a-InGaZnO (In:Ga:Zn = 2:1:1), In atom (bonded to 6 O; 3.97 Å from the defect) at an O vacancy (charge +2; the missing O was bonded to 2 Ga and 1 Zn; nearest metals Zn at 2.0 Å, Ga at 2.2 Å, Ga at 2.3 Å, Ga at 2.5 Å and Ga at 3.3 Å)
functional: LAK on r2SCAN geometries
remark: such values missed their lab check, which had only other elements; a learned potential made the glass
quadrupole coupling C_Q of ¹¹⁵In: 202 MHz